With DFT-PBEsol, we obtain for Pb on the Fe site in ferric arsenate (FeAsO$_{4}$) (space group Pmn2$_{1}$, #31) (1 of 4 replaced) (remark: not the ground state) a M$_{tot}$ per cell of 14 μB and a largest on-site spin moment of 3.855 μB.

Calculations on Co1 Nb3 Ta5 (space group Imm2, #44) with PET-OMat-S (machine-learned potential) yield a VRH shear modulus G of 42.03 GPa, a Young's modulus (Voigt–Reuss–Hill average) of 117.3 GPa, a maximum zone-centre vibrational frequency of the computational cell of 209.7 1/cm, a mixing energy relative to Ta$_{8}$Co and Nb$_{8}$Co in the I4/mmm structure of 1.214 meV per atom, a Poisson's ratio (Hill) of 0.395 and a longitudinal acoustic velocity (polycrystalline average) of 4.292 km s⁻¹.

With DFT (LDA), we obtain for Ga1 I4 Y1 (space group C2/m, #12) a directionally averaged hole effective mass (harmonic mean) of 0.505 m0, a VRH shear modulus G of 9.95 GPa, a Young's modulus (Voigt–Reuss–Hill average) of 25.18 GPa and a Poisson's ratio (Hill) of 0.265.

Calculations on Zn on the Ga site in Ag2 Ga1 Ge1 Te4 (space group I$\bar{4}$, #82) (1 of 4 replaced) with DFT-PBEsol yield a ΔE$_{sub}$ of -0.32 eV.